Computed values

Within RPBE//r2SCAN+rVV10, the reaction MoO2Cl2 → MoOCl2* + O* on W(110)-(2×1)-O (0.5 ML, threefold hollow sites) (1.13 nm² of surface per supercell) (remark: not checked against measurements; the path was followed in a higher electronic state) is found to have an E(adsorbed products) − E(separated reactants) of -0.50 eV. The reaction [C4H9S]* + Ru(tmm)(CO)3 → [C4H9S]Ru(tmm)(CO)2* + CO (Ru(tmm)(CO)3 = tricarbonyl(trimethylenemethane)ruthenium) at a full inhibitor layer of butanethiol (bound by BuSH → C4H9S* + H*; 0.8 per nm²) on bare noncrystalline HfO2 (1.19 nm² of surface per supercell) was studied in HSE06-D3(BJ)//r2SCAN+rVV10 (remark: not checked against measurements; an unconfirmed saddle; one patch of a glass that a learned potential made), where its transition-state energy referenced to the reactants at infinite separation equals 0.56 eV and its activation barrier relative to the adsorbed state equals 1.78 eV. Tris(methylcyclopentadienyl)yttrium adsorbed on a-SiO2 with a surface OH coverage of 4.1 per nm² (1.45 nm² of surface per supercell) was studied in optB88-vdW//r2SCAN+rVV10 (remark: not checked against measurements; one patch of a glass that a learned potential made; the slab has a lower form), where its molecular adsorption energy (negative if bound) equals -1.73 eV. Tetrakis(dimethylamido)molybdenum adsorbed on amorphous WO3 with 4.1 OH per nm² (a model of tungsten's native oxide) (1.46 nm² cell) was studied in r2SCAN+rVV10 (remark: one patch of a glass that a learned potential made), where its adsorption-induced change in cell dipole moment, positive with the positive end outward equals 1.47 e Å, its zero-point energy correction to the adsorption energy equals 0.18 eV and its entropy change upon adsorption within the harmonic approximation, T = 250 °C, p = 1 bar equals -253 J/(mol K). Within transition-state theory on r2SCAN+rVV10, bis(acetylacetonato)dioxomolybdenum adsorbed on TiN(111) covered by a complete O layer continuing the N sublattice, with H on one third of the O atoms (lateral cell area 1.62 nm², under 10 Pa of gas) (remark: not checked against measurements; includes a rearrangement of the surface) is found to have a log10 of the equilibrium fractional coverage of the molecular (non-dissociated) precursor state at 250 °C, ignoring its reactions of -0.3. The reaction Ru(EtCp)2 → Ru(EtCp)* + EtCp* (Ru(EtCp)2 = bis(ethylcyclopentadienyl)ruthenium) on bare NiAl(110) surface (lateral cell area 0.92 nm², under 10 Pa of gas) was studied in transition-state theory on r2SCAN+rVV10 (remark: this method missed its lab check on sticking probabilities; a lower path may exist; crowded by its periodic images; the product can fall back, so it assumes a further step that takes 1 s; with estimated vibrations), where its lg(r_net / s⁻¹) per site, competing pathways excluded, T = 150 °C equals -12.5, its lg(r_net / s⁻¹) per site, competing pathways excluded, T = 250 °C equals -10.2, its lg(r_net / s⁻¹) per site, competing pathways excluded, T = 350 °C equals -9.4 and its lg(r_net / s⁻¹) per site, competing pathways excluded, T = 450 °C equals -9.8. Within transition-state theory on r2SCAN+rVV10, HfCl4 adsorbed on a full inhibitor layer of phenol (bound by phenol → C6H5O* + H*; 1.7 per nm²) on amorphous Si3N4 surface with 4.3 NH2 nm⁻² and 4.3 NH nm⁻² (1.16 nm² of surface per supercell) (remark: not checked against measurements; one patch of a glass that a learned potential made; the slab has a lower form; with estimated vibrations) is found to have an Arrhenius desorption activation energy of the intact molecule at 250 °C of 1.96 eV, a log10 of the pre-exponential for desorption of the adsorbed molecule without reaction, in s⁻¹, at 250 °C of 18.8, a 150 °C rate constant for desorption as the intact molecule, as log10(k/s⁻¹) of -4.6, a 250 °C rate constant for desorption as the intact molecule, as log10(k/s⁻¹) of -0.1 and a 350 °C rate constant for desorption as the intact molecule, as log10(k/s⁻¹) of 2.9. The reaction Ru(PhEt)(Et-chd) → Ru(PhEt)* + Et-chd (Ru(PhEt)(Et-chd) = (1-ethyl-1,4-cyclohexadiene)(ethylbenzene)ruthenium) on H-passivated 4H-SiC(0001) with one H atom per top-layer Si (lateral cell area 0.98 nm², under 10 Pa of gas) was studied in transition-state theory on optB88-vdW//r2SCAN+rVV10 (remark: not checked against measurements; on the hexagonally stacked one of this polytype's two terraces), where its activation energy from the local Arrhenius slope for gaseous product desorption at 250 °C equals 0.55 eV and its log10 of the desorption rate constant of the gaseous product in s⁻¹ at 250 °C equals 11.3. Within transition-state theory on HSE06-D3(BJ)//r2SCAN+rVV10, the reaction acetone → acetone* (bound by its C and its O, with one of the surface's OH pulled off it and onto the C in the product's settled form) on a-Al2O3 with a surface OH coverage of 7.2 per nm² (lateral cell area 1.11 nm², under 10 Pa of gas) (remark: r2SCAN+rVV10 missed its lab check on sticking probabilities; a lower path may exist; one patch of a glass that a learned potential made; the slab has a lower form) is found to have a log kb (base 10, backward reaction, s⁻¹) at 250 °C of 5.7. Within r2SCAN+rVV10, the reaction Ta(NtBu)(NMe2)3 → Ta(NtBu)(NMe2)2* + NMe2* (Ta(NtBu)(NMe2)3 = (tert-butylimido)tris(dimethylamido)tantalum) at a full inhibitor layer of butanethiol (bound by BuSH → C4H9S* + ½ H2; 6.1 per nm²) on clean Cu(111) (1.48 nm² of surface per supercell) (remark: not checked against measurements; a higher saddle may lie on the way; a surface atom is drawn up, over an unknown barrier; from a constrained structure, not a true saddle; includes a rearrangement of the surface) is found to have a transition-state energy referenced to the reactants at infinite separation of 2.10 eV, an activation barrier relative to the adsorbed state of 2.65 eV and a TS energy on the inhibited surface relative to that on the uninhibited surface, each at its best site of 3.48 eV. The reaction [C4H9O3P]H* + HfCl4 → [C4H9O3P]HfCl3* + HCl at a full inhibitor layer of butylphosphonic acid (bound by BuPO3H2 → PC4H10O3* + ½ H2; 5.2 per nm²), less one molecule per cell, on distorted bare cubic TaN(100) surface (1.54 nm² of surface per supercell) was studied in optB88-vdW//r2SCAN+rVV10 (remark: not checked against measurements; from a constrained structure, not a true saddle; its electronic state is in doubt; the ideal slab's distortion is peculiar to this cell; the reference layer relaxed to a lower form), where its transition-state energy referenced to the reactants at infinite separation equals 1.26 eV and its activation barrier relative to the adsorbed state equals 2.01 eV. Within transition-state theory on ωB97M-V//r2SCAN+rVV10, bis(ethylcyclopentadienyl)ruthenium adsorbed on a full inhibitor layer of aniline (bound by aniline + OH* → C6H6N* + H2O; 3.3 per nm²), less one molecule per cell, on hydroxyl-covered hexagonal La2O3(0001) (OH coverage 10.0 nm⁻²) (lateral cell area 1.20 nm², under 10 Pa of gas) (remark: not checked against measurements; the slab has a lower form; the surface has many forms, and lower ones may exist; with estimated vibrations) is found to have a log10 of the equilibrium fractional coverage of the molecular (non-dissociated) precursor state at 250 °C, ignoring its reactions of -4.2. Bis(acetylacetonato)dioxomolybdenum adsorbed on Cu2O(100) with bridging OH at an areal density of 5.6/nm², standing in for copper's native oxide (lateral cell area 1.43 nm², under 10 Pa of gas) was studied in transition-state theory on rev-vdW-DF2//r2SCAN+rVV10 (remark: not checked against measurements; crowded by its periodic images), where its log10 of the equilibrium fractional coverage of the molecular (non-dissociated) precursor state at 250 °C, ignoring its reactions equals -6.3. The reaction CoCp2 → C10H9Co* + H* (by C-H scission; CoCp2 = bis(cyclopentadienyl)cobalt) at a full inhibitor layer of (dimethylamino)trimethylsilane (bound by SiMe3(NMe2) → SiC5H14N* + ½ H2; 1.9 per nm²) on clean Ru(0001) (lateral cell area 1.57 nm², under 10 Pa of gas) was studied in transition-state theory on rev-vdW-DF2//r2SCAN+rVV10 (remark: not checked against measurements; an unconfirmed saddle; its electronic state is in doubt; the inhibitors move aside, over an unknown barrier; with estimated vibrations), where its Arrhenius activation energy of the reaction from the adsorbed state at 250 °C equals 0.47 eV, its lg(k/s⁻¹) for the reaction starting from the adsorbed state, 250 °C equals 7.2, its log kb (base 10, backward reaction, s⁻¹) at 250 °C equals 6.0 and its log10 of the reactive sticking coefficient at 250 °C equals -4.9. The reaction O-H* + Hf(OtBu)4 → O-Hf(OtBu)3* + tBuOH (Hf(OtBu)4 = tetrakis(tert-butoxo)hafnium) on a-Si2N2O (NH2: 1.7 nm⁻², OH: 3.4 nm⁻², NH: 3.4 nm⁻²) (1.18 nm² of surface per supercell) was studied in optB88-vdW//r2SCAN+rVV10 (remark: r2SCAN+rVV10 missed its lab check on barriers; a lower, reacted state exists; crowded by its periodic images; its edge-sharing tetrahedra may be unusually reactive; one patch of a glass that a learned potential made; the slab has a lower form), where its activation barrier relative to the adsorbed state equals 0.33 eV. Within r2SCAN+rVV10, the reaction MoF6 → MoF4* + F* + F* (in which further bonds part too) on clean Ta(110) (1.23 nm² of surface per supercell) (remark: this method missed its lab check on barriers; a higher saddle may lie on the way; a lower path may exist; from a constrained structure, not a true saddle; its electronic state is in doubt; other bonds change too; the path was followed in a higher electronic state) is found to have a transition-state energy referenced to the reactants at infinite separation of -4.27 eV. The reaction Ru(EtCp)2 → C14H17Ru* + H* (by C-H scission, and then H2O leaves to the gas; Ru(EtCp)2 = bis(ethylcyclopentadienyl)ruthenium) at a full inhibitor layer of (dimethylamino)trimethylsilane (bound by SiMe3(NMe2) + H* → SiC3H9* + C2H7N; 2.8 per nm²), less one molecule per cell, on native oxide of Co metal (wurtzite CoO(0001) model, 5.7 bridging OH groups per nm²) (lateral cell area 1.40 nm², under 10 Pa of gas) was studied in transition-state theory on optB88-vdW//r2SCAN+rVV10 (remark: not checked against measurements; this method nearly closes the oxide's gap; with estimated vibrations), where its Arrhenius activation energy of the reaction from the adsorbed state at 250 °C equals 0.77 eV, its lg(k/s⁻¹) for the reaction starting from the adsorbed state, 250 °C equals 5.1, its log kb (base 10, backward reaction, s⁻¹) at 250 °C equals 11.5, its activation energy from the local Arrhenius slope for gaseous product desorption at 250 °C equals 0.49 eV, its log10 of the desorption rate constant of the gaseous product in s⁻¹ at 250 °C equals 12.4 and its log10 of the reactive sticking coefficient at 250 °C equals -2.8. Within transition-state theory on rev-vdW-DF2//r2SCAN+rVV10, the reaction Ge-H* + Hf(NMe2)4 → Ge-Hf(NMe2)3* + HNMe2 (Hf(NMe2)4 = tetrakis(dimethylamido)hafnium) on Si0.5Ge0.5(100), with OH on each dimer's Si and H on its Ge, on alternate sides of the row (1.22 nm² cell, gas at 10 Pa) (remark: this method missed its lab check on sticking probabilities; one random arrangement of the alloy; with estimated vibrations) is found to have a lg(k/s⁻¹) for the reaction starting from the adsorbed state, 250 °C of 8.8. Within transition-state theory on HSE06-D3(BJ)//r2SCAN+rVV10, Si3H8 adsorbed on (110)-oriented silicon terminated with one hydrogen per topmost surface atom (lateral cell area 1.25 nm², under 10 Pa of gas) (remark: not checked against measurements) is found to have a log10 of the equilibrium fractional coverage of the molecular (non-dissociated) precursor state at 250 °C, ignoring its reactions of -8.1. The reaction Ru(acac)(CO)2* + H2 → RuH(CO)2* + Hacac on amorphous MoO3 with 4.1 OH per nm² (a model of molybdenum's native oxide), carrying the product of O-H* + Ru(acac)2(CO)2 → O-Ru(acac)(CO)2* + Hacac (lateral cell area 1.46 nm², under 10 Pa of gas) was studied in transition-state theory on optB88-vdW//r2SCAN+rVV10 (remark: not checked against measurements; a lower path may exist; one patch of a glass that a learned potential made; the precursor's own reaction is doubtful), where its Arrhenius activation energy of the reaction from the adsorbed state at 250 °C equals 1.86 eV, its lg(k/s⁻¹) for the reaction starting from the adsorbed state, 250 °C equals -6.2, its log kb (base 10, backward reaction, s⁻¹) at 250 °C equals -4.0 and its log10 of the reactive sticking coefficient at 250 °C equals -19.0. The reaction Ru(tmm)(CO)3 → Ru(tmm)(CO)2* + CO* (Ru(tmm)(CO)3 = tricarbonyl(trimethylenemethane)ruthenium) at a full inhibitor layer of 3-hexyne (bound by hexyne → C6H9* + ½ H2; 3.4 per nm²) on clean Co(0001) (lateral cell area 1.47 nm², under 10 Pa of gas) was studied in transition-state theory on r2SCAN+rVV10 (remark: not checked against measurements; from a constrained structure, not a true saddle; the top is only an upper limit; the top may be a constrained point on the way into the layer; with estimated vibrations), where its lg(r_net / s⁻¹) per site, competing pathways excluded, T = 150 °C equals -24.0, its lg(r_net / s⁻¹) per site, competing pathways excluded, T = 250 °C equals -19.7 and its lg(r_net / s⁻¹) per site, competing pathways excluded, T = 350 °C equals -16.7.